Calculated properties

| formula | system | method | remark | highest harmonic wavenumber of H [cm-1] | Bader charge of H [e] |
|---|---|---|---|---|---|
| one hydrogen atom at an oxygen vacancy site in a-InGaZnO4 (cooling rate of 3 K/ps) | q = +1, d(H–Zn) = 1.87 Å, d(H–In) = 1.94 Å, d_min(H···O) = 2.64 Å | r²SCAN | a learned potential made the glass; this method's wavenumbers just missed their lab check | 1275 | -0.48 |